First-principles data

compound & space group & method & result & experimental value \\
\hline
beta-chromium(III) phosphate & - & HSE06 & electronic permittivity 3.50; refractive index 1.87; birefringence 0.053; reflectance below the gap 0.092; electronic polarisability 6.74 Å³ per formula unit & - \\
mawbyite (PbFe$_{2}$(AsO$_{4}$)$_{2}$(OH)$_{2}$) & - & r²SCAN+U and HSE06 & electronic permittivity 3.94; ionic permittivity 14.1; refractive index 1.99; birefringence 0.098; reflectance below the gap 0.109; electronic polarisability 23.4 Å³ per formula unit & PbFe2(AsO4)2(OH)2 (carminite, Cccm): refractive index = 2.08 (at 589 nm, greatest principal value, natural mineral, Mapimi), size of the birefringence = 0.01 (single crystal, at 589 nm) \\
monoclinic barium ruthenium oxide (BaRuO$_{4}$) & No. 14 & HSE06 & electronic permittivity 3.49; refractive index 1.87; birefringence 0.103; reflectance below the gap 0.092; electronic polarisability 11.2 Å³ per formula unit & - \\
triclinic LuMoO$_{4}$Br & No. 2 & r²SCAN & electronic permittivity 3.87; ionic permittivity 6.15; refractive index 1.97; birefringence 0.090; reflectance below the gap 0.106; electronic polarisability 14.0 Å³ per formula unit & - \\
B1 zinc oxide & - & r²SCAN & electronic permittivity 4.76; ionic permittivity 19.7; refractive index 2.18; birefringence 0.000; reflectance below the gap 0.138; electronic polarisability 2.58 Å³ per formula unit & ZnO (2H, P63mc): electronic permittivity = 3.72; ZnO (P63mc): refractive index = 1.99 (at 589 nm); ZnO (zincite, P63mc): size of the birefringence = 0.016 (at 589 nm, uniaxial positive) \\
KMn(CO3)F & P-6c2 & HSE06 & electronic permittivity 2.40; refractive index 1.55; birefringence 0.116; reflectance below the gap 0.046; electronic polarisability 7.28 Å³ per formula unit & - \\
rhombohedral bismuth nickelate & No. 146 & r²SCAN+U and HSE06 & electronic permittivity 6.31; ionic permittivity 12.8; refractive index 2.51; birefringence 0.066; reflectance below the gap 0.185; electronic polarisability 9.39 Å³ per formula unit & - \\
tetragonal scandium zirconium molybdenum oxide (ScZrMoO$_{6}$) & No. 102 & HSE06 & electronic permittivity 5.06; refractive index 2.25; birefringence 0.060; reflectance below the gap 0.148; electronic polarisability 14.9 Å³ per formula unit & - \\
Ti3TeS8 & R-3m & HSE06 & electronic permittivity 12.1; refractive index 3.48; birefringence 1.746; reflectance below the gap 0.307; electronic polarisability 48.0 Å³ per formula unit & - \\
rhombohedral Ba$_{2}$Mn(BO$_{3}$)$_{2}$ & No. 166 & r²SCAN+U and HSE06 & electronic permittivity 3.33; ionic permittivity 9.59; refractive index 1.82; birefringence 0.118; reflectance below the gap 0.085; electronic polarisability 14.9 Å³ per formula unit & - \\
tetragonal Ag$_{2}$BeGeSe$_{4}$ & No. 82 & HSE06 & electronic permittivity 7.18; refractive index 2.68; birefringence 0.038; reflectance below the gap 0.208; electronic polarisability 29.6 Å³ per formula unit & - \\
Zr3SiO8 & I-42m & r²SCAN & electronic permittivity 4.62; ionic permittivity 16.5; refractive index 2.15; birefringence 0.069; reflectance below the gap 0.133; electronic polarisability 16.8 Å³ per formula unit & - \\
orthorhombic rubidium tantalum sulfide (Rb$_{3}$TaS$_{4}$) & No. 62 & r²SCAN and r²SCAN+rVV10 & electronic permittivity 3.44; ionic permittivity 3.67; refractive index 1.86; birefringence 0.023; reflectance below the gap 0.090; electronic polarisability 27.0 Å³ per formula unit & - \\
BaPdO2 & Cmcm & HSE06 & electronic permittivity 4.07; refractive index 2.02; birefringence 0.365; reflectance below the gap 0.114; electronic polarisability 9.17 Å³ per formula unit & - \\
KFeSe2 & C2/c & HSE06 & electronic permittivity 5.46; refractive index 2.34; birefringence 0.487; reflectance below the gap 0.160; electronic polarisability 15.4 Å³ per formula unit & - \\
rhombohedral bismuth iron fluoride (BiFeF$_{6}$) & No. 148 & r²SCAN+U and HSE06 & electronic permittivity 2.69; ionic permittivity 9.18; refractive index 1.64; birefringence 0.038; reflectance below the gap 0.059; electronic polarisability 10.5 Å³ per formula unit & - \\
CrSbF10 & P21/c & r²SCAN+U+rVV10 and HSE06 & electronic permittivity 2.31; ionic permittivity 2.14; refractive index 1.52; birefringence 0.005; reflectance below the gap 0.043; electronic polarisability 11.2 Å³ per formula unit & - \\
monoclinic Cu$_{3}$POSe$_{3}$ & No. 8 & HSE06 & electronic permittivity 7.18; refractive index 2.68; birefringence 0.336; reflectance below the gap 0.208; electronic polarisability 24.3 Å³ per formula unit & - \\
tetragonal cesium vanadium oxide (Cs$_{2}$V$_{5}$O$_{13}$) & No. 107 & r²SCAN+U and HSE06 & electronic permittivity 3.28; ionic permittivity 3.18; refractive index 1.81; birefringence 0.145; reflectance below the gap 0.083; electronic polarisability 36.9 Å³ per formula unit & - \\
triclinic barium dysprosium iron oxide (BaDyFe$_{4}$O$_{7}$) & No. 1 & r²SCAN+U and HSE06 & electronic permittivity 4.39; ionic permittivity 14.5; refractive index 2.09; birefringence 0.129; reflectance below the gap 0.125; electronic polarisability 22.8 Å³ per formula unit & - \\
FeAs4 & C2221 & HSE06 & electronic permittivity 17.8; refractive index 4.21; birefringence 0.028; reflectance below the gap 0.380; electronic polarisability 17.8 Å³ per formula unit & - \\
monoclinic DyMoO$_{4}$Cl & No. 12 & HSE06 & electronic permittivity 3.35; refractive index 1.83; birefringence 0.104; reflectance below the gap 0.086; electronic polarisability 12.6 Å³ per formula unit & - \\
HgBeS2 & Cm & HSE06 & electronic permittivity 6.30; refractive index 2.51; birefringence 0.142; reflectance below the gap 0.185; electronic polarisability 11.8 Å³ per formula unit & - \\
gamma-trititanium pentoxide & No. 15 & HSE06 & electronic permittivity 7.24; refractive index 2.69; birefringence 0.576; reflectance below the gap 0.210; electronic polarisability 14.1 Å³ per formula unit & Ti3O5 (C2/m): refractive index = 2.32 (at 589 nm, greatest principal value) \\